formula, space group, method, remark, mixing energy relative to Mg5HgO6 and Zn5HgO6 in the C2/m structure [meV/atom]
Mg4ZnHgO6, C2/m, MACE-MPA-0 (machine-learned potential), doubtful: the cell and its end members may not have kept one structure, 0.437